Task: estimate the r2SCAN result for a Zn atom (neighbours O at 1.96, 1.97 and 2.06 Å; H at 1.82 Å; nearest metal Ga at 2.97 Å; 1.82 Å from the defect) at an O vacancy with one H 2.5 Å away (charge -1; as H on metal; the missing O was bonded to 2 In, 1 Ga and 1 Zn; the metals nearest to the vacant site are In at 1.6 Å, Ga at 1.7 Å, Zn at 2.3 Å, In at 2.6 Å and In at 3.5 Å) in amorphous In-Ga-Zn oxide (In:Ga:Zn = 2:3:1) (remark: not checked against measurements; a learned potential made the glass; metals trap two of the electrons, and in HSE06 such forms are almost never as stable as charge +1; without the cell's charged background, about 0.2 eV higher per unit of positive charge; with the core hole its sign may differ).
Answer: initial-state Zn 1s binding-energy shift (relative to its element's mean in the defect-free film) 0.65 eV and initial-state Zn 1s binding-energy shift (relative to the same atom without the defect) 0.37 eV